Calculated properties

otherwise clean Si(001)-2×1, with its top layer of Ge, reaction BCl* → B* + Cl* (decomposition of an adsorbed fragment; the group's Cl moves to a surface Ge atom that is two bonds from its site) bridging the two atoms of one dimer (Ge and Ge), 2.36 nm² cell; r2SCAN+rVV10 (remark: the reference surface isn't in its lowest form); change in the cell's outward dipole (at the transition state, from the surface before the step) -0.22 e Å; Hirshfeld charge of the reacting Ge atom (at the transition state) 0.09 e; Hirshfeld charge of the reacting B atom (at the transition state) -0.05 e; Hirshfeld charge of the reacting Cl atom (at the transition state) -0.12 e
dimerized Si(100)-(2×1) with one terminal Si-Cl bond per dimer atom, etch step (*Si)2SnCl2 + HCl(g) → (*Si)SnCl3 + *SiH (HCl breaking the Sn-Si back bond; once the site has reacted with 1 Cl2; Sn in place of the reacting Si atom), 1.18 nm² slab model; r2SCAN+rVV10 (remark: includes the strain of a crowded layer); change in the cell's outward dipole (with the products adsorbed, from the surface before the step) -0.24 e Å